First-principles data

V2WMo (Fm-3m), external pressure of 1.5 GPa; PBEsol; mean atomic volume: 14.0 Å^3/atom
Hf2SnPtS8 (P3m1); rVV10; calculated band gap: 0.67 eV
ThCdNAs (R-3m), uniaxial strain ∥ [11-20]: +1.5%, transverse dimensions constant; HSE06; calculated band gap: 1.06 eV
Ag2InGaSeTe3 (P1), external pressure of 4 GPa; HISS+SOC; calculated direct gap E_g,dir: 1.510 eV
CdNbPt2 (P4/mmm); LDA; calculated band gap: 0.00 eV
MoS3 (P4/ncc); rev-vdW-DF2; frequency of the highest optical mode at Γ in the computed cell: 546.0 1/cm
Ag4TiTe4 (I-42m), biaxial ε_∥ = -4.5%, (110) plane; r²SCAN; E_strain: 27.48 meV/atom; avg. in-plane stress (+ = tension): -3.509 GPa
CIN (R3m), external pressure of 1 GPa; r2SCAN+D3(BJ); lowest zone-centre optic mode frequency (negative when imaginary): 152.7 1/cm